DFT results

We ran CCSD(T)//ωB97X-D3(BJ) on the gas-phase reaction SiCl(CH3)3 + SiF(OSiH3)3 → SiF(CH3)3 + SiCl(OSiH3)3 (second reactant: a molecular model of a fluoride; surface modeled: silica) (remark: not checked against measurements) and found that its heat of reaction ΔH at 298 K is 12.8 kJ mol⁻¹.
We ran CCSD(T)//PBE0-D3(BJ) on the gas-phase reaction Sn(OEt)4 → SnH(OEt)3 + MeCHO (remark: not checked against measurements) and found that its heat of reaction at 298 K (ΔH, negative if exothermic) is 91.4 kJ mol⁻¹.
We ran PW6B95-D3(BJ)//ωB97X-D3(BJ) on the gas-phase abstraction MoH2Cp2 + Cl → MoHCp2 + HCl (remark: the same calculation in ωB97M-V missed its lab check on transition metals' reaction enthalpies) and found that its heat of reaction ΔH at 298 K is -149.9 kJ mol⁻¹.
When the gas-phase reaction AlH2Cl → AlHCl + H is calculated with ωB97M(2)//PBE0-D3(BJ) (remark: not checked against measurements), the ΔH_rxn at 298 K is 352.7 kJ mol⁻¹.